Y6Ni23 (space group P3m1) by DFT-r2SCAN (remark: the magnetic order is undecided) => net magnetic moment μ 0.23 μB/atom
Ni3Pt2 (space group P-1) by DFT-r2SCAN => net magnetic moment μ 0.65 μB/atom
Rb12K12AgO6Cl11 (space group C2) by r2SCAN+rVV10 => net magnetic moment μ 0.00 μB/atom
CsNb18C9O6 (space group P-31m) by DFT-r2SCAN => net magnetic moment μ 0.00 μB/atom